Computed values

Crystal, Space group, System, Method, Result
orthorhombic cobalt arsenide (CoAs), Pnma, -, LDA, magnetic moment 0.05 Bohr magnetons per atom
tetragonal Au1 Na2, I4/mcm, "(1 0 1) surface, d_slab = 6.6 Å", PBEsol, electronic DOS in a window of about ±0.2 eV centered on the Fermi energy 0.294 states/eV per atom
rhombohedral ordered AlP0.5As0.5, R3m, "Hg at the Al position (next to 1 As and 3 P), biaxial ε∥ = +4.5% in (0001) ({111} in cubic indices), 1/14 substitution", PBE, computed largest energy gap near the Fermi level 1.167 eV; computed energy gap between occupied and unoccupied states 0.000 eV
orthorhombic ordered SnS0.5Se0.5, Amm2, "two-dimensional crystal, 1-layer", HSE06@PBE, computed Eg 1.58 eV